First-principles data

the gas-phase reaction SiF3I → SiF3 + I was studied in PBE0-D3(BJ), where its reaction enthalpy at 298 K equals 320.7 kJ/mol and its reaction entropy at 298 K and 1 bar equals 135 J/(mol K).

Within r²SCAN-D4//ωB97X-D3(BJ), the metathesis reaction BBr₃ + SiH₂Cl₂ → BBr₂Cl + SiH₂BrCl in the gas phase (remark: not checked against measurements) is found to have a reaction enthalpy at 298 K of -5.8 kJ/mol.

Within CCSD(T)//PBE0-D3(BJ), the gas-phase reaction Ru(EtCp)(dmpd) + H2O → Ru(EtCp)(OH) + Hdmpd (dmpd: 2,4-dimethylpentadienyl) (remark: not checked against measurements) is found to have a reaction enthalpy at 298 K of 203.8 kJ/mol.

Within PBE0-D3(BJ), the gas-phase reaction Ir(C5Me5)(C2H4)2 + NH3 → Ir(NH2)(C2H4)2 + C5Me5H (remark: not checked against measurements) is found to have a reaction enthalpy at 298 K of 235.2 kJ/mol and a reaction entropy at 298 K and 1 bar of 47 J/(mol K).

Within ωB97M-V//ωB97X-D3(BJ), the homogeneous gas-phase protolytic reaction between Al(C₂H₅)₃ and HI producing Al(C₂H₅)₂I and C₂H₆ is found to have a reaction enthalpy at 298 K of -171.4 kJ/mol, a Gibbs energy of reaction at 100 °C and 1 bar of -171.8 kJ/mol, a Gibbs energy of reaction at 200 °C and 1 bar of -172.1 kJ/mol, a Gibbs energy of reaction at 300 °C and 1 bar of -172.2 kJ/mol and a Gibbs energy of reaction at 400 °C and 1 bar of -172.2 kJ/mol.

Within PBE0-D3(BJ), the gas-phase reaction B(OiPr)3 + H2S → B(OiPr)2(SH) + iPrOH (remark: not checked against measurements) is found to have a reaction enthalpy at 298 K of 61.5 kJ/mol and a reaction entropy at 298 K and 1 bar of 41 J/(mol K).

the gas-phase oxygen atom transfer reaction RhCl(PF₃) + N₂O → RhOCl(PF₃) + N₂ was studied in ωB97M-V//ωB97X-D3(BJ) (remark: this method missed its lab check on transition metals' reaction enthalpies), where its reaction enthalpy at 298 K equals -147.4 kJ/mol, its Gibbs energy of reaction at 100 °C and 1 bar equals -150.1 kJ/mol, its Gibbs energy of reaction at 200 °C and 1 bar equals -150.9 kJ/mol, its Gibbs energy of reaction at 300 °C and 1 bar equals -151.7 kJ/mol and its Gibbs energy of reaction at 400 °C and 1 bar equals -152.7 kJ/mol.

the addition MoO₂Br₂(g) + SiH₄(g) → Mo(SiH₃O)(OH)Br₂(g) was studied in CCSD(T)//ωB97X-D3(BJ) (remark: not checked against measurements), where its reaction enthalpy at 298 K equals -43.0 kJ/mol.

the gas-phase reaction Ga(tBu)3 → GaH(tBu)2 + Me2C=CH2 was studied in CCSD(T)//PBE0-D3(BJ) (remark: not checked against measurements), where its reaction enthalpy at 298 K equals 78.0 kJ/mol.

Within CCSD(T)//PBE0-D3(BJ), the gas-phase reaction CH3CH(CH3)NCH2 → CH3CHCH3 + CH2N (remark: not checked against measurements) is found to have a reaction enthalpy at 298 K of 307.3 kJ/mol.

the metathesis reaction GaF₃ + TiCl₄ → GaClF₂ + TiCl₃F in the gas phase was studied in CCSD(T)//ωB97X-D3(BJ) (remark: not checked against measurements), where its reaction enthalpy at 298 K equals -49.3 kJ/mol.

Within RPBE//PBE0-D3(BJ), the gas-phase reaction Ni(CH2CHCH2)2 → NiH(CH2CHCH2) + CH2CCH2 (remark: not checked against measurements) is found to have a reaction enthalpy at 298 K of 258.1 kJ/mol.

Within CCSD(T)//ωB97X-D3(BJ), the metathesis reaction ZrF₄ + Al(C₂H₅)₃ → Zr(C₂H₅)F₃ + Al(C₂H₅)₂F in the gas phase (remark: not checked against measurements) is found to have a reaction enthalpy at 298 K of 12.1 kJ/mol.

Within r²SCAN-D4//PBE0-D3(BJ), the gas-phase reaction Al(NEt2)3 + HF → AlF(NEt2)2 + HNEt2 (remark: not checked against measurements) is found to have a reaction enthalpy at 298 K of -111.1 kJ/mol.

the gas-phase reaction InMe3 + H2S → InMe2(SH) + CH4 was studied in ωB97M(2)//PBE0-D3(BJ) (remark: not checked against measurements), where its reaction enthalpy at 298 K equals -126.6 kJ/mol.

Within CCSD(T)//PBE0-D3(BJ), the gas-phase reaction Rh(MeCp)(chd) → Rh(MeCp) + chd (chd: 1,3-cyclohexadiene) (remark: not checked against measurements) is found to have a reaction enthalpy at 298 K of 363.9 kJ/mol.

the gas-phase abstraction Al(C2H5)3 + OH → Al(CH3CH)(C2H5)2 + H2O was studied in PW6B95-D3(BJ)//ωB97X-D3(BJ), where its reaction enthalpy at 298 K equals -105.0 kJ/mol.

Within rev-vdW-DF2//PBE0-D3(BJ), the gas-phase reaction CF2CCHCCF → CFCCHCCF + F (remark: not checked against measurements) is found to have a reaction enthalpy at 298 K of 481.7 kJ/mol.

the gas-phase reaction CHCCCH → CHCCC + H was studied in PBE0-D3(BJ), where its reaction enthalpy at 298 K equals 533.8 kJ/mol and its reaction entropy at 298 K and 1 bar equals 133 J/(mol K).

the gas-phase reaction ZrBr4 → ZrBr3 + Br was studied in RPBE//PBE0-D3(BJ) (remark: not checked against measurements), where its reaction enthalpy at 298 K equals 383.7 kJ/mol.

the gas-phase reaction Co(iPr-amd)2 + H2 → CoH(iPr-amd) + HiPr-amd (iPr-amd: N,N'-diisopropylacetamidinato) was studied in PBE0-D3(BJ) (remark: not checked against measurements), where its reaction enthalpy at 298 K equals 133.0 kJ/mol and its reaction entropy at 298 K and 1 bar equals 88 J/(mol K).

the gas-phase reaction SbH2(vinyl) → SbH + C2H4 was studied in PBE0-D3(BJ) (remark: not checked against measurements), where its reaction enthalpy at 298 K equals 71.3 kJ/mol and its reaction entropy at 298 K and 1 bar equals 125 J/(mol K).

the bimolecular oxidative-addition reaction between Ru(C₆H₆)(g) and HCl(g) producing RuH(C₆H₆)Cl(g) was studied in PBE0-D3(BJ)//ωB97X-D3(BJ) (ωB97X-V for some structures) (remark: the same calculation in ωB97M-V missed its lab check on transition metals' reaction enthalpies), where its reaction enthalpy at 298 K equals -222.9 kJ/mol.

Within PBE0-D3(BJ), the gas-phase reaction Sn(NHMe)4 → SnH(NHMe)3 + HN=CH2 (remark: not checked against measurements) is found to have a reaction enthalpy at 298 K of 119.5 kJ/mol and a reaction entropy at 298 K and 1 bar of 172 J/(mol K).